Calculated properties

At the B2GP-PLYP-D3(BJ)//ωB97X-D3(BJ) level, the gas-phase dissociative ionization e⁻ + Sc(OEt)3 → Sc(OEt)2 + OEt⁺ (rearranged) + 2 e⁻ (remark: not checked against measurements) shows a thermochemical onset at 0 K of 11.22 eV.
According to B2GP-PLYP-D3(BJ)//ωB97X-D3(BJ), the gas-phase dissociative ionization e⁻ + PtMe2(PMe3) → PtMe2 + PMe3⁺ + 2 e⁻ (remark: not checked against measurements) has a thermochemical onset at 0 K of 9.56 eV.
According to ωB97M-V//ωB97X-D3(BJ), the gas-phase dissociative ionization e⁻ + MoO2H(iPr-amd) → MoO2H⁺ (rearranged) + iPr-amd + 2 e⁻ (iPr-amd: N,N'-diisopropylacetamidinato) (remark: not checked against measurements) has a thermochemical onset at 0 K of 12.40 eV.
At the CCSD(T)//ωB97X-D3(BJ) level, the gas-phase dissociative ionization e⁻ + InPhCl2 → InCl2 + Ph⁺ + 2 e⁻ (remark: not checked against measurements) shows a thermochemical onset at 0 K of 11.42 eV.
According to CCSD(T)//ωB97X-D3(BJ), the gas-phase dissociative electron attachment e⁻ + Se(OH)(OtBu) → Se(OH)⁻ + OtBu (remark: not checked against measurements) has a thermochemical onset at 0 K of 0.83 eV.
According to PBE0-D3(BJ)//ωB97X-D3(BJ), the gas-phase ion-pair formation e⁻ + Sc(vinyl)3 → Sc(vinyl)2⁺ + C2H3⁻ + e⁻ (remark: not checked against measurements) has a thermochemical onset at 0 K of 8.45 eV.
At the CCSD(T)//ωB97X-D3(BJ) level, the gas-phase dissociative electron attachment e⁻ + BMe2(dmae) → BMe(dmae)⁻ (rearranged) + CH3 (dmae: 2-dimethylaminoethoxo) (remark: not checked against measurements) shows a thermochemical onset at 0 K of 4.31 eV.
According to CCSD(T)//ωB97X-D3(BJ), the gas-phase dissociative ionization e⁻ + SiEt4 → SiEt3⁺ + C2H5 + 2 e⁻ (remark: not checked against measurements) has a thermochemical onset at 0 K of 9.83 eV.
At the B2GP-PLYP-D3(BJ)//ωB97X-D3(BJ) level, the gas-phase ion-pair formation e⁻ + Pt(NH2)(acac) → Pt(acac)⁺ + NH2⁻ + e⁻ (acac: acetylacetonato) (remark: not checked against measurements) shows a thermochemical onset at 0 K of 10.01 eV.
According to PBE0-D3(BJ)//ωB97X-D3(BJ), the gas-phase dissociative electron attachment e⁻ + TeH(hmds) → TeH + hmds⁻ (hmds: bis(trimethylsilyl)amido) (remark: not checked against measurements) has a thermochemical onset at 0 K of -0.18 eV.
According to ωB97M-V//ωB97X-D3(BJ), the gas-phase dissociative ionization e⁻ + NbCl4(NEtMe) → NbCl3(NEtMe) + Cl⁺ + 2 e⁻ (remark: not checked against measurements) has a thermochemical onset at 0 K of 15.92 eV.
At the PBE0-D3(BJ)//ωB97X-D3(BJ) level, the gas-phase dissociative ionization e⁻ + CrO2(NEtMe)2 → CrO(NEtMe)2 + O⁺ + 2 e⁻ (remark: not checked against measurements; the double hybrid and the other functionals disagree) shows a thermochemical onset at 0 K of 18.50 eV.
According to r²SCAN-D4//ωB97X-D3(BJ), the gas-phase dissociative ionization e⁻ + ZrCl3(hmds) → ZrCl2(hmds) + Cl⁺ + 2 e⁻ (hmds: bis(trimethylsilyl)amido) (remark: not checked against measurements) has a thermochemical onset at 0 K of 18.03 eV.
At the B2GP-PLYP-D3(BJ)//ωB97X-D3(BJ) level, electron-impact ion-pair formation from gas-phase Cr(C2H4)(CO)4 producing Cr(CO)4⁻ and C2H4⁺ (remark: not checked against measurements; spin-contaminated) shows a thermochemical onset at 0 K of 10.12 eV.
At the B2GP-PLYP-D3(BJ)//ωB97X-D3(BJ) level, the gas-phase dissociative electron attachment e⁻ + TiEt4 → TiEt3 + C2H5⁻ (remark: not checked against measurements) shows a thermochemical onset at 0 K of 3.03 eV.
According to CCSD(T)//ωB97X-D3(BJ), the dipolar dissociation (DD) channel e⁻ + TaCl4Br → Cl⁻ + [TaCl3Br]⁺ + e⁻ (gas phase) (remark: not checked against measurements) has a thermochemical onset at 0 K of 7.12 eV.
At the ωB97M-V//ωB97X-D3(BJ) level, the gas-phase dissociative electron attachment e⁻ + WCl5(NCMe) → WCl4(NCMe)⁻ (rearranged) + Cl (NCMe: acetonitrile) (remark: not checked against measurements) shows a thermochemical onset at 0 K of 0.27 eV.
According to CCSD(T)//ωB97X-D3(BJ), the gas-phase dissociative electron attachment e⁻ + ZnEt2(OH2) → ZnEt(OH2) + C2H5⁻ (remark: not checked against measurements) has a thermochemical onset at 0 K of 3.25 eV.
According to B2GP-PLYP-D3(BJ)//ωB97X-D3(BJ), the gas-phase dissociative ionization e⁻ + ScPhCl2 → ScPhCl + Cl⁺ + 2 e⁻ (remark: not checked against measurements) has a thermochemical onset at 0 K of 18.20 eV.
According to PBE0-D3(BJ)//ωB97X-D3(BJ), the gas-phase dissociative electron attachment e⁻ + CrCp(OH) → Cr(OH) + Cp⁻ (remark: not checked against measurements) has a thermochemical onset at 0 K of 1.44 eV.
At the r²SCAN-D4//ωB97X-D3(BJ) level, the gas-phase dissociative ionization e⁻ + SeMe(OtBu) → Se(OtBu)⁺ + CH3 + 2 e⁻ (remark: not checked against measurements) shows a thermochemical onset at 0 K of 10.37 eV.
At the r²SCAN-D4//ωB97X-D3(BJ) level, the gas-phase dissociative electron attachment e⁻ + Fe(CO)3(NCMe) → Fe(CO)2(NCMe)⁻ + CO (NCMe: acetonitrile) (remark: not checked against measurements) shows a thermochemical onset at 0 K of -0.25 eV.
According to CCSD(T)//ωB97X-D3(BJ), the gas-phase ion-pair formation e⁻ + PCl2(NEt2) → PCl2⁻ + NEt2⁺ (rearranged) + e⁻ (remark: not checked against measurements) has a thermochemical onset at 0 K of 6.64 eV.
At the CCSD(T)//ωB97X-D3(BJ) level, the gas-phase dissociative electron attachment e⁻ + Se(NH2)(NEt2) → Se(NEt2)⁻ + NH2 (remark: not checked against measurements) shows a thermochemical onset at 0 K of 0.64 eV.
At the B2GP-PLYP-D3(BJ)//ωB97X-D3(BJ) level, the gas-phase ion-pair formation e⁻ + Nb(iPr)F4 → Nb(iPr)F3⁺ + F⁻ + e⁻ (remark: not checked against measurements) shows a thermochemical onset at 0 K of 9.13 eV.
According to B2GP-PLYP-D3(BJ)//ωB97X-D3(BJ), the gas-phase ion-pair formation e⁻ + AsMe2(OtBu) → AsMe(OtBu)⁺ + CH3⁻ + e⁻ (remark: not checked against measurements) has a thermochemical onset at 0 K of 9.61 eV.
According to r²SCAN-D4//ωB97X-D3(BJ), the gas-phase ion-pair formation e⁻ + AsH2(SMe) → AsH2⁻ + SMe⁺ (rearranged) + e⁻ (remark: not checked against measurements) has a thermochemical onset at 0 K of 9.19 eV.
At the B2GP-PLYP-D3(BJ)//ωB97X-D3(BJ) level, the gas-phase dissociative electron attachment e⁻ + ZrH(iPr)3 → Zr(iPr)3⁻ (rearranged) + H (remark: not checked against measurements) shows a thermochemical onset at 0 K of 2.75 eV.
At the CCSD(T)//ωB97X-D3(BJ) level, the gas-phase dissociative ionization e⁻ + In(SiMe3)Cl2 → In(SiMe3)Cl⁺ (rearranged) + Cl + 2 e⁻ (remark: not checked against measurements) shows a thermochemical onset at 0 K of 8.86 eV.
According to CCSD(T)//ωB97X-D3(BJ), the gas-phase dissociative ionization e⁻ + NbEtCl4 → NbEtCl3 + Cl⁺ + 2 e⁻ (remark: not checked against measurements; some of this molecule's thresholds have a large triples correction) has a thermochemical onset at 0 K of 16.11 eV.
According to r²SCAN-D4//ωB97X-D3(BJ), the gas-phase dissociative ionization e⁻ + VPhCl3 → VPhCl2 + Cl⁺ + 2 e⁻ (remark: not checked against measurements) has a thermochemical onset at 0 K of 16.77 eV.
According to r²SCAN-D4//ωB97X-D3(BJ), the gas-phase ion-pair formation e⁻ + BMe2(OPh) → BMe(OPh)⁺ + CH3⁻ + e⁻ (remark: not checked against measurements) has a thermochemical onset at 0 K of 10.07 eV.